At the DFT (r2SCAN) level, hexagonal scandium tin nitride (Sc4SnN3) [P63/mmc] shows a volume per atom of 14.1 Å³ per atom. According to r2SCAN+rVV10, rhombohedral potassium thallium aluminum bromide (KTlAl2Br8) [R-3] has a volume per atom of 33.1 Å³ per atom.